Relaxed structures from a DFT study of Al on Si's site at the 90° Shockley partial in Si (Fd-3m)

They can include metastable forms and reference structures, such as a clean host or a free molecule. Learned potentials proposed many of the starting structures, and made any amorphous part.

The defect in the dipole's cell (AlSi575, charge +1, net moment 0.4 μB), relaxed in r2SCAN:
576
Lattice="18.8433 -18.9121 -0.0004 21.0148 18.9121 -0.0003 0 0 15.3992" pbc="T T T"
Si 16.448 -12.987 0.047
Si 23.079 -12.993 0.045
Si 18.665 -12.203 0.04
Si 25.253 -12.161 0.037
Si 11.927 -9.843 0.033
Si 14.166 -9.045 -0.001
Si 9.704 -5.784 0.047
Si 26.255 9.061 0
Si 28.493 9.863 0.033
Si 15.162 12.166 0.031
Si 21.751 12.213 0.038
Si 17.335 13.005 0.038
Si 23.967 12.999 0.048
Si 21.001 -16.151 0.101
Si 16.547 -15.349 0.09
Si 7.474 -6.651 0.052
Si 9.694 -3.369 0.067
Si 31.769 -2.872 0.115
Si 5.064 -2.747 0.108
Si 35.346 2.763 0.1
Si 8.646 2.895 0.128
Si 30.716 3.401 0.077
Si 4.338 3.566 0.102
Si 30.71 5.812 0.053
Si 32.944 6.671 0.05
Si 17.224 15.361 0.089
Si 23.865 15.359 0.091
Si 19.407 16.162 0.094
Si 37.913 -0.396 0.173
Si 2.473 0.403 0.19
Si 35.638 0.402 0.226
Si 4.732 -0.393 0.26
Si 9.089 0.617 0.532
Si 31.309 -0.602 0.574
Si 11.36 0.626 1.421
Si 29.043 -0.616 1.464
Si 15.748 -0.396 1.688
Si 24.659 0.41 1.718
Si 26.366 -5.929 1.845
Si 26.426 -3.591 1.813
Si 13.149 -3.472 1.822
Si 19.898 -3.541 1.828
Si 28.638 -2.903 1.795
Si 15.45 -2.741 1.817
Si 22.133 -2.736 1.82
Si 22.405 -0.385 1.764
Si 18.012 0.393 1.75
Si 18.29 2.743 1.811
Si 24.971 2.755 1.826
Si 11.776 2.908 1.781
Si 20.525 3.549 1.824
Si 27.268 3.495 1.837
Si 13.991 3.593 1.799
Si 14.053 5.932 1.84
Si 15.29 -9.835 1.929
Si 21.943 -9.845 1.917
Si 28.519 -9.801 1.864
Si 17.522 -9.054 1.917
Si 24.139 -9.041 1.907
Si 30.736 -6.791 1.861
Si 17.556 -6.69 1.875
Si 24.161 -6.696 1.868
Si 13.084 -5.851 1.878
Si 19.789 -5.901 1.867
Si 20.633 5.91 1.864
Si 27.335 5.873 1.886
Si 16.26 6.7 1.862
Si 22.865 6.701 1.875
Si 9.685 6.796 1.859
Si 16.281 9.045 1.903
Si 22.899 9.065 1.916
Si 11.904 9.805 1.864
Si 25.129 9.849 1.929
Si 18.476 9.854 1.913
Si 17.687 -16.14 2.021
Si 19.888 -15.351 2.018
Si 13.086 -13.011 1.98
Si 19.78 -12.993 1.97
Si 15.313 -12.207 1.966
Si 21.98 -12.201 1.963
Si 10.812 -9.019 1.959
Si 10.826 -6.616 1.96
Si 32.914 -5.98 1.96
Si 6.317 -5.883 1.981
Si 32.849 -3.646 2.026
Si 6.242 -3.512 2.019
Si 34.98 -2.756 2.03
Si 8.464 -2.648 2.028
Si 31.952 2.664 2.031
Si 5.436 2.768 2.037
Si 34.174 3.528 2.016
Si 7.566 3.658 2.04
Si 7.506 5.99 1.968
Si 29.592 6.642 1.965
Si 29.607 9.044 1.962
Si 18.436 12.211 1.956
Si 25.105 12.221 1.967
Si 20.636 13.004 1.967
Si 20.524 15.361 2.013
Si 22.725 16.152 2.021
Si 1.394 -0.401 2.102
Si 38.993 0.409 2.095
Si 34.606 -0.408 2.195
Si 5.803 0.421 2.207
Si 8.084 -0.312 2.391
Si 32.328 0.329 2.417
Si 12.376 -0.305 3.417
Si 28.041 0.32 3.45
Si 25.749 -0.395 3.608
Si 14.671 0.404 3.589
Si 29.648 -3.749 3.742
Si 16.551 -3.537 3.749
Si 23.201 -3.529 3.748
Si 18.812 -2.751 3.748
Si 25.422 -2.739 3.728
Si 12.025 -2.645 3.739
Si 19.082 -0.399 3.687
Si 21.335 0.41 3.694
Si 15 2.748 3.716
Si 28.397 2.663 3.75
Si 21.61 2.762 3.749
Si 17.223 3.534 3.74
Si 10.773 3.755 3.732
Si 18.635 -9.839 3.847
Si 25.224 -9.826 3.837
Si 27.421 -9.051 3.791
Si 14.166 -9.044 3.849
Si 20.85 -9.049 3.837
Si 14.196 -6.664 3.808
Si 20.882 -6.689 3.796
Si 27.424 -6.731 3.774
Si 29.643 -6.054 3.774
Si 16.45 -5.901 3.795
Si 23.097 -5.887 3.787
Si 23.87 3.552 3.756
Si 17.327 5.891 3.781
Si 23.971 5.915 3.799
Si 10.778 6.06 3.772
Si 12.998 6.736 3.769
Si 19.54 6.697 3.793
Si 26.223 6.684 3.814
Si 13.001 9.056 3.791
Si 19.571 9.058 3.834
Si 15.198 9.833 3.831
Si 21.786 9.85 3.846
Si 21.004 -16.151 3.95
Si 16.552 -15.346 3.939
Si 16.451 -12.985 3.896
Si 23.08 -12.992 3.894
Si 18.668 -12.201 3.889
Si 25.254 -12.16 3.886
Si 11.927 -9.843 3.882
Si 7.472 -6.648 3.902
Si 9.704 -5.783 3.897
Si 9.694 -3.369 3.917
Si 30.726 3.389 3.92
Si 30.715 5.805 3.898
Si 32.946 6.671 3.9
Si 26.254 9.064 3.852
Si 28.491 9.868 3.884
Si 15.167 12.168 3.879
Si 21.752 12.212 3.886
Si 17.341 13.002 3.889
Si 23.968 12.999 3.897
Si 17.237 15.356 3.944
Si 23.866 15.359 3.939
Si 19.416 16.163 3.947
Si 31.775 -2.886 3.969
Si 5.064 -2.748 3.956
Si 37.94 -0.391 4.035
Si 2.476 0.403 4.032
Si 35.354 2.763 3.951
Si 8.646 2.895 3.978
Si 4.339 3.567 3.951
Si 4.734 -0.393 4.104
Si 35.683 0.406 4.093
Si 31.331 -0.611 4.391
Si 9.087 0.617 4.383
Si 29.067 -0.617 5.297
Si 11.359 0.625 5.271
Si 15.747 -0.395 5.541
Si 28.647 -2.9 5.642
Si 22.42 -0.384 5.61
Si 18.01 0.394 5.607
Si 24.683 0.408 5.558
Si 11.775 2.907 5.631
Si 13.991 3.593 5.649
Si 28.519 -9.8 5.713
Si 30.738 -6.79 5.709
Si 17.558 -6.688 5.724
Si 24.164 -6.693 5.716
Si 13.084 -5.851 5.728
Si 19.791 -5.899 5.716
Si 26.37 -5.925 5.694
Si 26.433 -3.587 5.658
Si 13.148 -3.471 5.673
Si 19.901 -3.539 5.677
Si 15.449 -2.74 5.668
Si 22.136 -2.734 5.669
Si 18.288 2.744 5.664
Si 24.977 2.754 5.674
Si 20.524 3.55 5.678
Si 27.276 3.489 5.682
Si 14.053 5.931 5.69
Si 20.632 5.91 5.717
Si 27.339 5.87 5.733
Si 16.261 6.696 5.709
Si 22.864 6.701 5.728
Si 9.685 6.796 5.708
Si 16.284 9.039 5.748
Si 11.904 9.806 5.713
Si 13.089 -13.01 5.829
Si 19.784 -12.99 5.819
Si 15.316 -12.204 5.815
Si 21.982 -12.198 5.812
Si 15.292 -9.833 5.778
Si 21.945 -9.843 5.767
Si 17.524 -9.052 5.766
Si 10.813 -9.018 5.808
Si 24.141 -9.038 5.756
Si 10.826 -6.615 5.81
Si 32.918 -5.985 5.809
Si 6.316 -5.882 5.832
Si 7.505 5.989 5.817
Si 29.594 6.644 5.808
Si 29.607 9.045 5.807
Si 22.898 9.066 5.768
Si 18.478 9.852 5.763
Si 25.128 9.85 5.782
Si 18.441 12.208 5.807
Si 25.104 12.222 5.818
Si 20.64 13.001 5.817
Si 17.694 -16.137 5.87
Si 19.892 -15.347 5.867
Si 32.859 -3.652 5.878
Si 6.24 -3.511 5.87
Si 34.987 -2.756 5.879
Si 8.463 -2.647 5.878
Si 39.029 0.415 5.944
Si 31.959 2.661 5.876
Si 5.434 2.767 5.887
Si 34.179 3.53 5.864
Si 7.565 3.658 5.89
Si 20.532 15.358 5.863
Si 22.731 16.152 5.872
Si 1.415 -0.399 5.952
Si 34.622 -0.407 6.043
Si 5.798 0.42 6.057
Si 8.08 -0.312 6.241
Si 32.341 0.322 6.237
Si 12.373 -0.305 7.267
Si 28.066 0.318 7.298
Si 14.668 0.405 7.44
Si 19.093 -0.399 7.538
Si 25.77 -0.395 7.454
Si 21.353 0.408 7.544
Si 27.422 -9.05 7.64
Si 20.884 -6.687 7.645
Si 27.426 -6.73 7.622
Si 29.646 -6.052 7.622
Si 16.452 -5.899 7.644
Si 23.099 -5.885 7.636
Si 29.656 -3.746 7.589
Si 16.553 -3.536 7.599
Si 23.205 -3.527 7.596
Si 18.816 -2.75 7.598
Si 25.427 -2.738 7.575
Si 12.024 -2.646 7.589
Si 14.998 2.748 7.567
Si 28.407 2.664 7.597
Si 21.615 2.761 7.6
Si 17.221 3.538 7.591
Si 23.877 3.547 7.606
Si 10.772 3.754 7.581
Si 17.325 5.895 7.633
Si 23.974 5.912 7.649
Si 10.777 6.059 7.621
Si 12.997 6.736 7.619
Si 19.539 6.699 7.645
Si 13 9.057 7.64
Si 16.456 -12.98 7.745
Si 23.079 -12.992 7.744
Si 18.671 -12.198 7.738
Si 25.254 -12.16 7.736
Si 11.929 -9.839 7.731
Si 18.637 -9.836 7.696
Si 25.224 -9.825 7.686
Si 14.168 -9.041 7.698
Si 20.852 -9.047 7.686
Si 14.197 -6.662 7.657
Si 9.704 -5.784 7.747
Si 30.717 5.816 7.741
Si 26.227 6.678 7.664
Si 32.95 6.676 7.747
Si 19.57 9.059 7.686
Si 26.255 9.06 7.702
Si 15.202 9.82 7.676
Si 21.785 9.851 7.697
Si 28.493 9.865 7.733
Si 15.175 12.15 7.719
Si 21.752 12.213 7.739
Si 17.343 12.999 7.737
Si 23.967 13 7.749
Si 21.002 -16.151 7.801
Si 16.559 -15.341 7.787
Si 7.473 -6.65 7.752
Si 9.693 -3.369 7.767
Si 31.787 -2.889 7.816
Si 5.064 -2.747 7.809
Si 35.363 2.768 7.797
Si 8.645 2.894 7.828
Si 30.731 3.408 7.755
Si 4.338 3.567 7.801
Si 17.242 15.354 7.792
Si 23.866 15.36 7.792
Si 19.42 16.161 7.793
Si 37.966 -0.39 7.87
Si 2.474 0.403 7.892
Si 35.725 0.415 7.921
Si 4.732 -0.392 7.961
Si 31.365 -0.607 8.229
Si 9.086 0.617 8.232
Si 29.104 -0.626 9.141
Si 11.357 0.626 9.121
Si 15.747 -0.395 9.388
Si 24.714 0.402 9.413
Si 26.37 -5.927 9.542
Si 26.437 -3.588 9.504
Si 13.148 -3.471 9.522
Si 19.906 -3.538 9.527
Si 28.652 -2.904 9.493
Si 15.449 -2.74 9.517
Si 22.143 -2.734 9.519
Si 22.44 -0.386 9.465
Si 18.01 0.394 9.452
Si 18.289 2.744 9.513
Si 24.986 2.751 9.526
Si 11.774 2.907 9.481
Si 20.525 3.55 9.526
Si 27.286 3.482 9.533
Si 13.989 3.594 9.499
Si 14.052 5.933 9.54
Si 15.297 -9.826 9.627
Si 21.944 -9.844 9.617
Si 28.517 -9.802 9.563
Si 17.528 -9.048 9.616
Si 24.141 -9.039 9.606
Si 30.734 -6.789 9.562
Si 17.561 -6.685 9.574
Si 24.164 -6.694 9.565
Si 32.926 -6.01 9.645
Si 13.084 -5.851 9.578
Si 19.794 -5.897 9.566
Si 20.633 5.911 9.566
Si 27.343 5.865 9.584
Si 16.258 6.701 9.563
Si 22.865 6.701 9.577
Si 9.684 6.795 9.557
Si 16.28 9.046 9.604
Si 22.898 9.065 9.618
Si 11.901 9.807 9.563
Si 25.129 9.85 9.63
Si 18.476 9.854 9.615
Si 17.688 -16.139 9.722
Si 19.888 -15.349 9.718
Si 13.1 -12.993 9.677
Si 19.781 -12.992 9.67
Si 15.324 -12.194 9.664
Si 21.981 -12.2 9.663
Si 10.813 -9.018 9.657
Si 10.826 -6.615 9.659
Si 6.316 -5.883 9.682
Si 32.868 -3.691 9.71
Si 6.241 -3.512 9.721
Si 34.982 -2.755 9.718
Si 8.463 -2.648 9.729
Si 31.979 2.701 9.694
Si 5.434 2.767 9.737
Si 34.192 3.553 9.706
Si 7.565 3.658 9.74
Si 7.504 5.989 9.667
Si 29.598 6.64 9.658
Si 29.609 9.043 9.658
Si 18.437 12.21 9.66
Si 25.105 12.221 9.668
Si 20.636 13.004 9.669
Si 20.527 15.362 9.716
Si 22.727 16.153 9.725
Si 1.401 -0.399 9.812
Si 34.659 -0.396 9.847
Si 39.006 0.411 9.807
Si 5.8 0.42 9.909
Si 32.426 0.39 10.016
Si 8.081 -0.312 10.092
Si 12.374 -0.305 11.116
Si 28.142 0.307 11.167
Si 25.81 -0.408 11.315
Si 14.669 0.405 11.288
Si 29.645 -3.755 11.446
Si 16.554 -3.536 11.448
Si 23.21 -3.529 11.446
Si 18.816 -2.75 11.446
Si 25.437 -2.746 11.427
Si 12.024 -2.646 11.439
Si 19.09 -0.399 11.383
Si 21.348 0.409 11.386
Si 14.998 2.748 11.416
Si 28.426 2.663 11.449
Si 21.615 2.761 11.447
Si 17.221 3.537 11.44
Si 10.772 3.756 11.431
Si 18.636 -9.838 11.546
Si 25.219 -9.831 11.536
Si 27.416 -9.058 11.49
Si 14.169 -9.041 11.548
Si 20.851 -9.048 11.537
Si 14.198 -6.661 11.507
Si 20.885 -6.688 11.495
Si 27.415 -6.741 11.473
Si 29.629 -6.057 11.474
Si 16.452 -5.899 11.494
Si 23.101 -5.888 11.486
Si 23.877 3.548 11.452
Si 17.325 5.895 11.483
Si 23.974 5.913 11.497
Si 10.777 6.06 11.472
Si 12.997 6.738 11.469
Si 19.539 6.699 11.494
Si 26.228 6.68 11.51
Si 12.999 9.058 11.49
Si 19.57 9.059 11.535
Si 15.197 9.834 11.534
Si 21.785 9.851 11.546
Si 16.549 -15.346 11.639
Si 16.451 -12.983 11.596
Si 23.077 -12.995 11.594
Si 18.668 -12.2 11.589
Si 25.251 -12.164 11.586
Si 11.93 -9.838 11.581
Si 7.473 -6.651 11.602
Si 9.704 -5.784 11.597
Si 9.694 -3.369 11.617
Si 31.78 -2.928 11.612
Si 35.347 2.767 11.649
Si 30.749 3.399 11.601
Si 30.723 5.811 11.592
Si 32.951 6.678 11.596
Si 26.256 9.061 11.551
Si 28.493 9.863 11.583
Si 15.163 12.168 11.584
Si 21.751 12.213 11.588
Si 17.336 13.006 11.589
Si 23.967 12.999 11.598
Si 17.228 15.362 11.64
Si 23.865 15.36 11.642
Si 19.409 16.165 11.647
Si 21 -16.152 11.652
Si 5.064 -2.748 11.658
Si 37.926 -0.391 11.739
Si 2.474 0.402 11.742
Si 8.645 2.895 11.678
Si 4.337 3.565 11.652
Si 4.732 -0.393 11.81
Si 35.661 0.408 11.792
Al 31.335 -0.58 11.989
Si 9.087 0.617 12.083
Si 11.359 0.626 12.971
Si 29.035 -0.612 13.126
Si 15.747 -0.395 13.237
Si 24.7 0.403 13.247
Si 22.43 -0.386 13.302
Si 18.011 0.394 13.3
Si 11.775 2.908 13.331
Si 13.99 3.594 13.348
Si 28.516 -9.801 13.413
Si 30.73 -6.79 13.408
Si 17.559 -6.688 13.424
Si 24.158 -6.7 13.418
Si 13.084 -5.851 13.428
Si 19.792 -5.9 13.415
Si 26.363 -5.935 13.396
Si 26.429 -3.6 13.364
Si 13.149 -3.471 13.372
Si 19.904 -3.54 13.375
Si 28.64 -2.905 13.352
Si 15.45 -2.74 13.366
Si 22.141 -2.735 13.366
Si 18.289 2.744 13.362
Si 24.984 2.751 13.37
Si 20.525 3.55 13.374
Si 27.284 3.487 13.375
Si 14.053 5.933 13.39
Si 20.633 5.91 13.415
Si 27.342 5.868 13.43
Si 16.259 6.701 13.412
Si 22.865 6.701 13.425
Si 9.684 6.795 13.408
Si 11.901 9.806 13.413
Si 13.086 -13.005 13.528
Si 19.779 -12.994 13.52
Si 15.315 -12.204 13.516
Si 21.979 -12.202 13.513
Si 15.292 -9.833 13.478
Si 21.941 -9.847 13.467
Si 17.524 -9.052 13.466
Si 10.813 -9.019 13.508
Si 24.137 -9.044 13.457
Si 10.826 -6.616 13.51
Si 32.908 -5.978 13.514
Si 6.317 -5.884 13.532
Si 7.504 5.989 13.517
Si 29.598 6.638 13.508
Si 16.28 9.045 13.453
Si 29.609 9.041 13.508
Si 22.898 9.066 13.467
Si 25.13 9.849 13.479
Si 18.475 9.855 13.464
Si 18.435 12.212 13.507
Si 25.105 12.221 13.517
Si 20.635 13.003 13.518
Si 17.685 -16.14 13.572
Si 19.886 -15.351 13.568
Si 32.83 -3.646 13.564
Si 6.242 -3.512 13.57
Si 34.962 -2.755 13.571
Si 8.464 -2.648 13.578
Si 31.947 2.693 13.588
Si 5.435 2.767 13.587
Si 34.177 3.535 13.565
Si 7.566 3.658 13.59
Si 20.524 15.361 13.563
Si 22.725 16.152 13.573
Si 1.399 -0.4 13.659
Si 34.542 -0.414 13.714
Si 39.003 0.412 13.655
Si 5.801 0.42 13.759
Si 8.082 -0.312 13.942
Si 32.254 0.381 14.023
Si 12.375 -0.305 14.965
Si 27.994 0.332 15.034
Si 14.67 0.405 15.137
Si 19.09 -0.399 15.23
Si 25.722 -0.401 15.177
Si 21.348 0.408 15.233
Si 27.421 -9.052 15.341
Si 20.88 -6.691 15.346
Si 27.423 -6.732 15.325
Si 29.644 -6.055 15.326
Si 16.451 -5.901 15.344
Si 23.094 -5.891 15.337
Si 29.646 -3.751 15.297
Si 16.553 -3.537 15.297
Si 23.198 -3.534 15.298
Si 18.815 -2.751 15.296
Si 25.419 -2.748 15.278
Si 12.024 -2.646 15.289
Si 14.999 2.748 15.265
Si 28.388 2.671 15.306
Si 21.615 2.761 15.295
Si 17.222 3.537 15.289
Si 23.876 3.549 15.299
Si 10.773 3.755 15.281
Si 17.325 5.894 15.332
Si 23.974 5.913 15.345
Si 10.778 6.06 15.321
Si 12.998 6.737 15.319
Si 19.539 6.699 15.343
Si 12.999 9.057 15.34
Si 18.633 -9.841 15.397
Si 25.223 -9.827 15.387
Si 20.848 -9.051 15.387
Si 14.196 -6.664 15.357
Si 26.227 6.68 15.359
Si 19.57 9.06 15.384
Si 15.197 9.832 15.382
Si 21.785 9.851 15.396
